HSE06 run on monoclinic Ta2IrNi8 (C2/m), +1.5% equibiaxial strain in (001) finished: electronic density of states near the Fermi level (within about 0.4 eV) = 0.580 states/eV per atom